Computed values

DD-PBE0 on HSE06 geometries gives As on Si's site next to interstitial H in 4H-SiC (space group P63mc) (4H polytype, charge +1, spin 1/2, on the quasi-cubic site of Si, about Cs symmetry, nucleus: C with 1 H at 1.13 Å and 3 Si at 1.87 to 1.88 Å, 2.38 Å from the atom with the most spin) (remark: this charge is never the stable one) an isotropic ¹³C hyperfine coupling constant of 173 MHz, a b(¹³C) (where A∥ = a + 2b) of 1.24 MHz and a site spin magnetisation (Voronoi-cell integration) of 0.068 electrons.

transition-state theory on optB88-vdW//r²SCAN+rVV10 (no better than guessing on published processes) predicts that the initial uptake of bis(cyclopentadienyl)dimethylhafnium after the inhibitor 3-hexyne (100 Pa; a layer with a one-molecule gap in each cell wherever it stays) on clean W(110) vs. amorphous SiO₂ with 4.1 OH/nm² (under 10 Pa of precursor) (remark: r2SCAN+rVV10 missed its lab check on sticking probabilities; first steps on ideal surfaces, not a film's selectivity; one patch of a glass that a learned potential made; the limits are for a further step that takes 1 s or no time; the slab has a lower form; this approach missed its lab check on selectivity; uptake on W(110) is rough) has a log10 uptake-rate ratio, W(110) over SiO₂, at 350 °C (lower bound) of -26.4 and an upper limit of log10 of the uptake rate on W(110) over that on SiO₂ at 350 °C of -25.2.

rev-vdW-DF2 predicts that the P* adlayer on NiSi(010) (Ni/Si termination, b < a < c) (simulation cell of 1.16 nm² in the surface plane) (remark: at best metastable in rev-vdW-DF2) has an eΦ at an adsorbate coverage of 15.6 per nm² of 4.92 eV and a layer-averaged Bader charge of the adsorbates at a surface density of 15.6 nm⁻² of -0.21 e.

r²SCAN predicts that a Zn atom (neighbours O at 1.91, 1.92 and 1.95 Å; H at 1.66 Å; nearest metal Zn at 2.81 Å; 1.66 Å from the defect) at an O vacancy holding two H (charge 0; as two H on metals; the missing O was bonded to 2 Ga and 1 Zn; nearest metals Ga at 1.8 Å, Zn at 2.0 Å, Zn at 2.5 Å, Zn at 2.6 Å and Zn at 3.5 Å) in non-crystalline Ga-Zn oxide of metal composition Ga:Zn = 1:2 (remark: not checked against measurements; a learned potential made the glass; includes a lasting rearrangement of the glass; with the core hole its sign may differ) has an initial-state ΔBE(Zn 1s) vs. the Zn mean in the defect-free film of 0.11 eV and a change in the atom's initial-state Zn 1s binding energy on introducing the defect of -0.12 eV.

PW6B95-D3(BJ)//ωB97X-D3(BJ) predicts that the initial complex formed between TiF₄ and H₂O₂ in the gas phase before protolytic cleavage to Ti(OOH)F₃ and HF (2S+1 = 1) (remark: not checked against measurements) has a ΔH(298 K) relative to separated reactants of -42.8 kJ mol⁻¹.

rev-vdW-DF2 predicts that the surface step Al(CH₃)₂Cl* + TiBr₄* → Al(CH₃)₂BrCl* + TiBr₃* on the aluminum-terminated (110) face of Al₃Ti (remark: this method missed its lab check; an adsorbate has partly split; the program warned about an electronic state; only an estimate, as no saddle converged) has an activation barrier with respect to the separately adsorbed reactants of 0.62 eV.

transition-state theory on rev-vdW-DF2//r²SCAN+rVV10 predicts that the reaction [C5H7O2]* + Hf(OtBu)4 → OtBu* + [C5H7O2]Hf(OtBu)3* (Hf(OtBu)4 = tetrakis(tert-butoxo)hafnium) at a full inhibitor layer of acetylacetone (enol) (bound by Hacac → C5H7O2* + ½ H2; 2.7 per nm²) on clean Cu(111) (supercell area 1.48 nm², p_gas = 10 Pa) (remark: not checked against measurements; a product has no bond to the surface, and might desorb; from a constrained structure, not a true saddle; with estimated vibrations) has a log10 of the site-normalised net rate (s⁻¹) at 150 °C, parallel reactions not considered of -15.0, a log10 of the site-normalised net rate (s⁻¹) at 250 °C, parallel reactions not considered of -13.0 and a log10 of the site-normalised net rate (s⁻¹) at 350 °C, parallel reactions not considered of -11.6.

transition-state theory on HSE06-D3(BJ)//r²SCAN+rVV10 gives the reaction O-H* + HfCp(NMe2)3 → O-Hf(C5H5)(NMe2)2* + HNMe2 (HfCp(NMe2)3 = (cyclopentadienyl)tris(dimethylamido)hafnium) at a full inhibitor layer of methanesulfonic acid (bound by MeSO3H + OH* → CH3SO3* + H2O; 3.4 per nm²), less one molecule per cell, on amorphous SiO₂ with 4.1×10¹⁴ OH/cm² (supercell area 1.45 nm², p_gas = 10 Pa) (remark: not checked against measurements; an unconfirmed saddle; one patch of a glass that a learned potential made; the slab has a lower form; with estimated vibrations) an Arrhenius activation energy of the reaction from the adsorbed state at 250 °C of 0.71 eV, a log10 of the rate constant from the adsorbed state in s⁻¹ at 250 °C of 2.5 and a base-10 logarithm of the reactive sticking coefficient, 250 °C of -9.3.

r²SCAN+rVV10 on r²SCAN geometries gives an K atom dissolved interstitially in amorphous WO₃ (charge: +1, configurational average over supercells) (remark: not checked against measurements; a learned potential made the glass) a migration barrier over 10 Å from the lowest-energy site of 0.64 eV.

optB88-vdW//rev-vdW-DF2 gives CH₂CO(a) → CH₂(a) + CO(a) on the platinum (111) surface (remark: not checked against measurements) an energy of reaction with all species adsorbed separately of -0.38 eV.

PBEsol + Landauer transport predicts that Si substituting for Ti at the (011) twin boundary in C54 TiSi2 (3.53 solute atoms per nm², with a the shortest axis and c the longest) (remark: the same calculation in r2SCAN missed its lab check on pure metals' clean boundaries; may not be converged) has a ΔγGB (specific resistance change from the clean GB) of 0.831 fΩ m², a specific resistance of 1.61 fΩ m², a mean electron reflectivity of 49.7 % and an area-normalized Landauer conductance of 0.3077 ×10¹⁵ S/m².

B2GP-PLYP-D3(BJ)//ωB97X-D3(BJ) predicts that the gas-phase dissociative ionization e⁻ + VO(OMe)3 → V(OMe)3 + O⁺ + 2 e⁻ (remark: not checked against measurements) has a thermochemical reaction threshold ΔE(0 K) of 20.62 eV.

a collision-limit estimate on PBE0-D3(BJ) with Lindemann falloff gives the gas-phase reaction Sc(Me-amd)Cp2 → ScCp2 + Me-amd (Me-amd: N,N'-dimethylacetamidinate) (remark: not checked against measurements) a log10 of an upper bound on the rate constant in s⁻¹ at 300 °C, in 100 Pa of N₂ of -17.7.

r²SCAN+rVV10 gives the reaction 1/2 Cl2(g) → Cl(surface) on Cl/Si(100), coverage 10.2 Cl nm⁻², adsorbed on the clean p(2×2) buckled-dimer reconstruction (lateral cell area of 1.18 nm²) (remark: this method missed its lab check on metals; a rebuilt layer, which a real surface needn't reach) an average reaction energy from zero to this coverage of -2.38 eV and a mean energy change of the reaction on going from 8.5 nm⁻² to this coverage of -1.92 eV.

r²SCAN with a full core hole predicts that an O atom (neighbours Zn at 1.91 Å (which has 4 O), In at 2.05 Å (5 O), In at 2.26 Å (6 O)) in amorphous multicomponent oxide with In, Ga and Zn cations in a mole ratio of 1:1:2 (defect-free quenched configuration #1, spectral broadening 1 eV, measured ZnO peak used as the energy calibration standard) (remark: such values missed their lab check; a learned potential made the glass) has an O K-edge XANES onset energy at σ = 0.25 Mb of 531.05 eV, an O K-edge XAS centroid (528–548 eV) of 538.26 eV, an O K-edge XAS peak position (1st of 4 peaks) of 533.2 eV, a hν at the 2nd of 4 O K-edge absorption maxima of 536.2 eV, an E_peak (O K-edge absorption, peak 3 of 4) of 538.7 eV and a photon energy of the 4th of 4 absorption maxima at the oxygen K edge of 546.8 eV.

r²SCAN-D4/SMD//B3LYP-D4 gives the oxidative attack of HO₂⁻ on the Si–Si bond of the Si(OH)₃–SiH₃ cluster model of Si in water (with 2 extra water molecules treated explicitly, 1 mol L⁻¹ etchant, oxidation via a multistep mechanism) (remark: this method missed its lab check; the change with temperature is unreliable) a log10 of the per-bond transition state theory rate in s⁻¹ at 80 °C in 1 M etchant of 8.7.

r²SCAN-D4//ωB97X-D3(BJ) gives the gas-phase dissociative ionization e⁻ + GaMe(NiPr2) → GaMe + NiPr2⁺ (rearranged) + 2 e⁻ (remark: not checked against measurements) a thermochemical reaction threshold ΔE(0 K) of 6.76 eV.

PBE0-D3(BJ)//ωB97X-D3(BJ) gives gaseous PClBr2 (name: dibromochlorophosphine) (remark: not checked against measurements) an adiabatic ionization energy of 9.31 eV, a vertical electron affinity EA_v of 0.26 eV, an adiabatic electron affinity of 1.71 eV and a VDE of the anion of 3.67 eV.

ωB97M-V//ωB97X-D3(BJ) predicts that gas-phase elimination of atomic chlorine from WCl₃(NH₂)⁺ yielding WCl₂(NH₂)⁺ (remark: not checked against measurements; a ground state's spin is unsure) has a dissociation energy (T = 0 K) of 4.00 eV.

r²SCAN+rVV10 gives the reaction HF(g) → F(surface) + 1/2 H2(g) on initially bare Si0.5Ge0.5(100), with buckled dimers (p(2×2)), after adsorbing 3.3 F per nm² (1.23 nm² cell) (remark: this method missed its lab check on metals; one random arrangement of the alloy) an average reaction energy from zero to this coverage of -1.86 eV.

r²SCAN+rVV10 predicts that SiH(NMe2)3 adsorbed on bare anatase TiO2(101) (not dissociated, surface concentration 0.86E14 cm-2) (remark: at best metastable, as a reacted form is lower in r2SCAN+rVV10) has a Q_Bader(adsorbate), net of 0.18 e and a vacuum level shift upon adsorption of -1.24 eV.

HSE predicts that a Ge•(O₂Ge) dangling bond near the Ge(001)/GeO₂ boundary in interface model 2 (1.1 Å into the amorphous GeO2 from interface 1, total charge +1, reaction: Ge-H + H on an anion → bare Ge + H2) (remark: one path at one site in one model; the bonds that change differ from those named; not checked against measurements) has an initial state (IS) energy with the noninteracting neutral dangling bond, H₂ gas molecule and Ge valence-band-edge hole as the reference of -1.52 eV, a saddle-point energy measured from the separated neutral dangling bond, H₂ in vacuum and a hole at the valence band maximum of germanium of 0.01 eV and a final-state energy relative to the isolated neutral dangling bond, gas-phase H₂ and a hole at the Ge VBM of -0.56 eV.

HSE06 at r²SCAN's lattice predicts that interstitial H in zinc-blende GaP (space group F-43m) (charge -1, C3v symmetry) has a bond length r(H–Ga) at the defect centre (64-site cell, one-point Brillouin-zone sampling) of 1.724 angstrom.

optB88-vdW//rev-vdW-DF2 predicts that CF on Ru(0001) with 3.9 preadsorbed C atoms per nm² (simulation cell of 1.02 nm² in the surface plane) (remark: the same calculation in rev-vdW-DF2 missed its lab check on clean surfaces; the search may have missed a lower arrangement of the layer) has a ΔEf (vs. CH₄(g), HF(g), H₂(g)) of 1.56 eV and an adsorption energy difference from the bare surface (positive if weaker) of 0.50 eV.

ωB97X-D3(BJ) gives the gas-phase reaction Si(OCH3)3(CH2CH2CH3) + SiH(OSiH3)3 → SiH(OCH3)2(CH2CH2CH3) + Si(OCH3)(OSiH3)3 (second reactant: a molecular model of a hydride; surface modeled: silica) an entropy of activation at 298 K and 1 bar (singlet pathway, from separated reactants) of -227.3 J/(mol K) and a ZPE contribution to ΔH‡ relative to the separated reactants on the singlet surface of 7.6 kJ mol⁻¹.

harmonic transition-state theory on rev-vdW-DF2 predicts that the surface reaction BH₂Cl_ads → BH₂_ads + Cl_ads on single-crystal W(110) (remark: this method missed its lab check on barriers) has a log10(kf/s⁻¹) at 200 °C of 11.4, a log10(kf/s⁻¹) at 300 °C of 11.7, a log10(kf/s⁻¹) at 400 °C of 12.0, a log10 of the site-normalized backward rate constant in s⁻¹ at unit coverages, 300 °C of 3.7 and a reactive sticking coefficient at 300 °C (log10) of 0.0.

HSE predicts that 4% biaxially tensile-strained free-standing ML 2H-WSe₂ containing one W_Se defect (remark: such values missed their lab check) has an ε(+1/+2) − Ev of -0.45 eV, an Ec − ε(+1/+2) of 1.94 eV, an ε(+2/+1) vs. vacuum of -6.04 eV, an ε(0/+1) − Ev of 0.29 eV, an Ec − ε(0/+1) of 1.20 eV and an ε(+1/0) vs. vacuum of -5.30 eV.

rev-vdW-DF2 predicts that the reaction CH3NC(CH2)N* → CH2NC(CH2)N* + H* on Si-terminated NiSi2(111) has a breaking C-H bond distance at the TS of 1.89 angstrom, a rigid-slab imaginary frequency at the first-order saddle point, given as a positive number of 451 1/cm, a net charge on the adsorbate at the saddle point (Bader partitioning) of -2.25 e and a change in forward activation energy on including zero-point energy of -0.20 eV.

rev-vdW-DF2 gives Cp adsorbed on Mo/N-terminated β-Mo2N(001) a minimum adsorbate–surface C–Mo distance of 2.31 angstrom, a minimum adsorbate–surface H–Mo distance of 2.13 angstrom and a max. C-C bond length (adsorbate) of 1.48 angstrom.

r²SCAN+rVV10 predicts that Ru_3 on clean monoclinic HfO₂(1̄11) (minimum-energy surface-parallel geometry) (remark: the flat form isn't level) has a minimum Ru–Ru distance within the cluster of 2.25 angstrom, a closest contact with a surface O atom of 2.04 angstrom, a total Bader charge of the cluster of 0.18 e, a net spin magnetization of the cluster by Hirshfeld partitioning of 2.0 μB and an adhesion energy relative to the free cluster frozen in its supported geometry (positive = bound) of 4.92 eV.

r²SCAN+rVV10//rev-vdW-DF2 gives the reaction Ti(CH3CH(CH3)OH)(CH3CH(CH3)O)3(NH)* → Ti(CH3CH(CH3)O)3(NH)* + CH3CH(CH3)OH* on N/Ti-terminated TiN(100) (remark: this method puts whole depositions too far uphill) an energy of reaction with all species adsorbed separately of -0.13 eV.

r²SCAN gives a Ga atom (neighbours O at 1.81, 1.82 and 1.83 Å; nearest metal Ga at 2.71 Å; 1.75 Å from the defect) at an O vacancy (charge +1; the missing O was bonded to 1 In and 2 Ga; nearest metals Ga at 1.7 Å, Ga at 1.7 Å, In at 2.6 Å, In at 3.6 Å and In at 3.9 Å) in amorphous In-Ga oxide (In:Ga = 1:1) (remark: not checked against measurements; a learned potential made the glass; this method's Ga and In couplings were 30 to 70% too small in two measured radicals; the isotropic part lacks core polarization; this form is never the stable one in HSE06) a ⁶⁹Ga isotropic hyperfine coupling constant of 583 MHz, a smallest-magnitude principal component of the ⁶⁹Ga HFC tensor of 529 MHz, a ⁶⁹Ga hyperfine principal value (intermediate in magnitude) of 534 MHz and a principal ⁶⁹Ga HFCC (largest in magnitude) of 686 MHz.